DFT results

Q: What does r2SCAN+D3(BJ) give for Sb (P63/mmc) (remark: doubtful: it includes the strain energy of another functional's geometry)?
A: The ΔE (vs. R-3m phase) is 321.9 meV atom⁻¹.

Task: estimate the DFT (r2SCAN) result for SnGe2O6 (No. 5) (+1.2% biaxial strain in the (001) plane).
Answer: calculated Eg^dir 3.381 eV

Q: What does SCAN give for zincblende ZnS (No. 216) (+0.8% uniaxial strain along [001])?
A: The me* is 0.19 m_0.
Experimentally, unstrained ZnS (cubic, F-43m) has an electron mass of 0.34 m_e.

Task: estimate the PET-OMAD-S (machine-learned potential) result for MoB2 (P63/mmc).
Answer: single-crystal elastic constant C44 207.3 GPa, Voigt-Reuss-Hill Poisson ratio ν_VRH 0.204, polycrystalline longitudinal elastic wave velocity vl 8.783 km s⁻¹, polycrystalline shear wave velocity 5.355 km s⁻¹ and Debye temperature (elastic) 836.9 K
Measurements on MoB2 (phase not stated) find a Debye temperature of 534 K (calorimetric, low-temperature heat capacity).